First-principles data

- Ag₂GaAl (No. 160): r2SCAN meta-GGA modulus of the aluminum nuclear quadrupole coupling e²Qq/h 3.91 MHz, highest nuclear quadrupole resonance frequency of aluminum 1.17 MHz
- K₂VP₂S₇ (No. 12): r2SCAN+rVV10 modulus of the vanadium nuclear quadrupole coupling e²Qq/h 6.57 MHz, highest nuclear quadrupole resonance frequency of vanadium 1.28 MHz
- CsBaBiI6 (P312): r2SCAN+rVV10 modulus of the barium nuclear quadrupole coupling e²Qq/h 16.4 MHz, highest nuclear quadrupole resonance frequency of barium 8.20 MHz, main component Vzz of the EFG tensor at Bi -1.34 ×10²¹ V/m², ηQ(Bi) 0.00, modulus of the bismuth nuclear quadrupole coupling e²Qq/h 13.7 MHz, highest nuclear quadrupole resonance frequency of bismuth 2.28 MHz
- SrCaGa₂ (No. 63): r2SCAN meta-GGA modulus of the calcium nuclear quadrupole coupling e²Qq/h 1.97 MHz, highest nuclear quadrupole resonance frequency of calcium 0.422 MHz, main component Vzz of the EFG tensor at Ga -3.68 ×10²¹ V/m², ηQ(Ga) 0.37, modulus of the gallium nuclear quadrupole coupling e²Qq/h 15.2 MHz, highest nuclear quadrupole resonance frequency of gallium 7.77 MHz
- TaCoP (No. 62): r2SCAN meta-GGA modulus of the cobalt nuclear quadrupole coupling e²Qq/h 17.0 MHz, highest nuclear quadrupole resonance frequency of cobalt 3.53 MHz, main component Vzz of the EFG tensor at P 1.86 ×10²¹ V/m², ηQ(P) 0.08
- C₁₀H₁₁NOS (No. 2): r2SCAN+rVV10 modulus of the nitrogen nuclear quadrupole coupling e²Qq/h 4.04 MHz, highest nuclear quadrupole resonance frequency of nitrogen 3.20 MHz, main component Vzz of the EFG tensor at S 16.0 ×10²¹ V/m², ηQ(S) 0.52, modulus of the sulfur nuclear quadrupole coupling e²Qq/h 26.9 MHz, highest nuclear quadrupole resonance frequency of sulfur 14.0 MHz
- C₄H₄AgF₄N₂NbO (No. 64): r2SCAN+rVV10 modulus of the nitrogen nuclear quadrupole coupling e²Qq/h 3.76 MHz, highest nuclear quadrupole resonance frequency of nitrogen 3.28 MHz
- lithium chromite (No. 227): r2SCAN+U modulus of the chromium nuclear quadrupole coupling e²Qq/h 1.84 MHz, highest nuclear quadrupole resonance frequency of chromium 0.975 MHz, main component Vzz of the EFG tensor at O -1.63 ×10²¹ V/m², ηQ(O) 0.04, modulus of the oxygen nuclear quadrupole coupling e²Qq/h 1.01 MHz, highest nuclear quadrupole resonance frequency of oxygen 0.302 MHz
- Pt₈Ga₂Ge (No. 12): r2SCAN meta-GGA modulus of the germanium nuclear quadrupole coupling e²Qq/h 11.2 MHz, highest nuclear quadrupole resonance frequency of germanium 1.86 MHz
- LaAu2InAl (P4/nmm): r2SCAN meta-GGA modulus of the indium nuclear quadrupole coupling e²Qq/h 104 MHz, highest nuclear quadrupole resonance frequency of indium 17.3 MHz, main component Vzz of the EFG tensor at Al -0.34 ×10²¹ V/m², ηQ(Al) 0.00, modulus of the aluminum nuclear quadrupole coupling e²Qq/h 1.21 MHz, highest nuclear quadrupole resonance frequency of aluminum 0.362 MHz
- matlockite-type strontium chloride fluoride (No. 129): r2SCAN meta-GGA modulus of the chlorine nuclear quadrupole coupling e²Qq/h 3.07 MHz, highest nuclear quadrupole resonance frequency of chlorine 1.54 MHz, main component Vzz of the EFG tensor at F 0.30 ×10²¹ V/m², ηQ(F) 0.00
- Au4GaBi2Sb (P2/m): r2SCAN meta-GGA modulus of the antimony nuclear quadrupole coupling e²Qq/h 82.0 MHz, highest nuclear quadrupole resonance frequency of antimony 23.7 MHz
- LiBH₃ (No. 12): r2SCAN meta-GGA modulus of the boron nuclear quadrupole coupling e²Qq/h 0.836 MHz, highest nuclear quadrupole resonance frequency of boron 0.418 MHz
- CoNiPt₂ (No. 65): r2SCAN meta-GGA modulus of the nickel nuclear quadrupole coupling e²Qq/h 6.93 MHz, highest nuclear quadrupole resonance frequency of nickel 3.65 MHz
- CsKMoSe₄ (No. 11): r2SCAN+rVV10 modulus of the potassium nuclear quadrupole coupling e²Qq/h 1.74 MHz, highest nuclear quadrupole resonance frequency of potassium 0.932 MHz, main component Vzz of the EFG tensor at Mo 1.15 ×10²¹ V/m², ηQ(Mo) 0.85, modulus of the molybdenum nuclear quadrupole coupling e²Qq/h 0.612 MHz, highest nuclear quadrupole resonance frequency of molybdenum 0.166 MHz
- La3NiWO6S3 (P63/m): r2SCAN meta-GGA modulus of the nickel nuclear quadrupole coupling e²Qq/h 3.56 MHz, highest nuclear quadrupole resonance frequency of nickel 1.78 MHz, main component Vzz of the EFG tensor at W -48.4 ×10²¹ V/m², ηQ(W) 0.00, main component Vzz of the EFG tensor at O 3.70 ×10²¹ V/m², ηQ(O) 0.94